## rock-salt LaP [Fm-3m]
DFT-PBE results
remark: doubtful
near-Fermi-level density of states (DOS, window half-width ≈ 0.2 eV): 0.083 states/eV per atom

## In2SeS [P3m1], sheet, 3 layers
hybrid DFT (HSE06) results
computed electronic band gap: 1.74 eV

## SrSi₂ [R3̄m, no. 166], neutral V_Sr, supercell of 36 atoms, under silicon-rich conditions
SevenNet-0 (machine-learned potential) results
formation enthalpy: 0.88 eV

## Ga₂InP₃ [P3m1, no. 156], Ge_Ga (site 1 of 2), 1/8 substitution
SevenNet-0 (machine-learned potential) results
energy of substitution: 0.76 eV